First-principles data

harmonic transition-state theory on r²SCAN+rVV10//rev-vdW-DF2 gives the reaction CH3C(C)OH* → CH3C(C)O* + H* on Ru(0001) (remark: the same calculation in rev-vdW-DF2 missed its lab check on barriers) a log10 of the forward rate constant in s⁻¹ (200 °C) of 8.2, a log10 of the forward rate constant in s⁻¹ (300 °C) of 9.2, a log10 of the forward rate constant in s⁻¹ (400 °C) of 9.8 and a log10 of the backward rate constant in s⁻¹ (300 °C, per site at unit coverages) of 5.8.

harmonic transition-state theory on RPBE//rev-vdW-DF2 gives the dissociation of adsorbed CH3CH2OH into adsorbed CH3CH2O and H on Mo(110) a log10 of the forward rate constant in s⁻¹ (200 °C) of 11.5, a log10 of the forward rate constant in s⁻¹ (300 °C) of 11.7, a log10 of the forward rate constant in s⁻¹ (400 °C) of 11.9, a log10 of the backward rate constant in s⁻¹ (300 °C, per site at unit coverages) of -1.1 and a log10 of the reaction probability per collision from the gas (300 °C) of -4.2.

harmonic transition-state theory on optB88-vdW//rev-vdW-DF2 predicts that the surface reaction AlH2(N(CH3)3)(ads) → AlH2(ads) + N(CH3)3(ads) on Cu(111) (remark: the same calculation in rev-vdW-DF2 missed its lab check on barriers) has a log10 of the forward rate constant in s⁻¹ (200 °C) of 5.8, a log10 of the forward rate constant in s⁻¹ (300 °C) of 7.2, a log10 of the forward rate constant in s⁻¹ (400 °C) of 8.1 and a log10 of the backward rate constant in s⁻¹ (300 °C, per site at unit coverages) of 10.2.

harmonic transition-state theory on rev-vdW-DF2 gives the reaction MoBr4* → MoBr3* + Br* on Mo/Si-terminated tetragonal MoSi2(110) (remark: this method missed its lab check on barriers) a log10 of the forward rate constant in s⁻¹ (200 °C) of 7.3, a log10 of the forward rate constant in s⁻¹ (300 °C) of 8.3, a log10 of the forward rate constant in s⁻¹ (400 °C) of 9.0, a log10 of the backward rate constant in s⁻¹ (300 °C, per site at unit coverages) of 10.8 and a log10 of the reaction probability per collision from the gas (300 °C) of 0.0.

harmonic transition-state theory on optB88-vdW//rev-vdW-DF2 predicts that the reaction NH3* + Cl* → NH2* + HCl* on Rh(211) (remark: the same calculation in rev-vdW-DF2 missed its lab check on barriers; only an estimate, as no saddle converged; a reactant or product has no intact minimum) has a log10 of the forward rate constant in s⁻¹ (200 °C, per site at unit coverages) of -6.0, a log10 of the forward rate constant in s⁻¹ (300 °C, per site at unit coverages) of -2.9 and a log10 of the forward rate constant in s⁻¹ (400 °C, per site at unit coverages) of -0.7.

harmonic transition-state theory on r²SCAN+rVV10//rev-vdW-DF2 gives the dissociation of adsorbed SiHF2 into adsorbed SiF2 and H on Ir(211) (remark: the same calculation in rev-vdW-DF2 missed its lab check on barriers; the saddle is mainly another motion than the bond's breaking) a log10 of the forward rate constant in s⁻¹ (200 °C) of 11.6, a log10 of the forward rate constant in s⁻¹ (300 °C) of 11.7, a log10 of the forward rate constant in s⁻¹ (400 °C) of 11.8 and a log10 of the backward rate constant in s⁻¹ (300 °C, per site at unit coverages) of -1.4.

harmonic transition-state theory on r²SCAN+rVV10//rev-vdW-DF2 gives the reaction Ti(N(CH3)2)(Cp)* → Ti(Cp)* + N(CH3)2* on Si-terminated C54-TiSi2(111) (remark: the same calculation in rev-vdW-DF2 missed its lab check on barriers) a log10 of the forward rate constant in s⁻¹ (200 °C) of 8.0, a log10 of the forward rate constant in s⁻¹ (300 °C) of 8.9, a log10 of the forward rate constant in s⁻¹ (400 °C) of 9.5 and a log10 of the backward rate constant in s⁻¹ (300 °C, per site at unit coverages) of 3.6.

harmonic transition-state theory on RPBE//rev-vdW-DF2 gives CH3CCH2(ads) → CH2CCH2(ads) + H(ads) on ε-TaN(10-11) (N termination) a log10 of the forward rate constant in s⁻¹ (200 °C) of 10.2, a log10 of the forward rate constant in s⁻¹ (300 °C) of 10.8, a log10 of the forward rate constant in s⁻¹ (400 °C) of 11.1 and a log10 of the backward rate constant in s⁻¹ (300 °C, per site at unit coverages) of 3.5.